Computed values

Ca2ScPd4Ge3 (space group P-4m2) by PBEsol → formation energy -0.8 eV/atom
Cs2KRbMg2Cd2Sb4 (space group Fmm2), +2.4% uniaxial strain along [100] by HSE06 → electron effective mass 0.18 m_e
MgCdO2 (space group P4/nmm) by SOGGA → electron effective mass 0.21 m_e
PdBi2F12 (space group P-1) by rev-vdW-DF2 (remark: doubtful: two programs disagree under rev-vdW-DF2) → formation energy -1.8 eV/atom
PdNi2Si2 (space group I4/mmm), at 2 GPa by SevenNet-l3i5 (machine-learned potential) → volume 13 Å³/atom
Ru3Mo4 (space group I4/mmm) by r2SCAN → calculated band gap 0.0 eV
Sn2Ge2SeTe3 (space group Pm), +1.6% uniaxial strain along [010], other dimensions held by rev-vdW-DF2 → hole mass (harmonic mean over directions) 0.242 m_e, energy relative to the unstrained cell 1.341 meV/atom, uniaxial stress, positive in tension 0.986 GPa
Fe4PdPtB4 (space group P4/m), no spin by PBEsol → lattice constant a 5.454 Å, lattice constant c 3.095 Å, density 10.25 g/cm³, mean distance to the nearest neighbour 2.005 Å